Calculated properties

unpassivated Re(0001) surface, reaction ZnEt2 → ZnEt* + Et* (dissociative adsorption), 1.05 nm² surface cell
functional: RPBE//r2SCAN+rVV10
remark: not checked against measurements
reaction energy (from the separated reactants to the product): -0.81 eV
reaction energy (from the separated reactants to the product, at the best site found): -1.08 eV

gaseous Ni(OH)(dmamp), name: (1-dimethylamino-2-methyl-2-propoxo)(hydroxo)nickel
functional: ωB97M-V//ωB97X-D3(BJ)
remark: not checked against measurements; spin-contaminated
vertical ionization energy: 8.58 eV

substitutional phosphorus on the silicon site in the vicinity of the polar-face 4H-SiC/SiO$_{2}$ interface, 2.3 Å into the amorphous SiO2 from interface 2, the C face, (000-1), of 4H-SiC against SiO2, at a site bonded to 1 C + 3 O, Fermi level at the VBM of 4H-SiC, against black P and Si
functional: DFT-r2SCAN
remark: one site in one model; not checked against measurements
formation energy (charge 0): 4.37 eV
formation energy (charge -1): 6.23 eV

4H-SiC (P63mc) with In on 1.56% of the Si sites (7.6×10²⁰ cm⁻³), periodic array of neutral dopants, site beside 4 C (hexagonal), at the undoped r2SCAN lattice, site symmetry 3m, no spin-orbit coupling
functional: DFT-r2SCAN
remark: not checked against measurements; another form is close in energy, and other methods may prefer it; its carriers are neither clearly free nor bound; the valence band edge is ill-defined
calculated mean energy of the minority-spin impurity band in the gap (above the valence band edge): 0.07 eV
calculated bottom of the minority-spin impurity band in the gap (above the valence band edge): -0.02 eV
calculated top of the minority-spin impurity band in the gap (above the valence band edge): 0.18 eV
filling of the minority-spin impurity band in the gap: 47 %
share on In of the minority-spin impurity band in the gap: 10 %
share on In's neighbors of the minority-spin impurity band in the gap: 25 %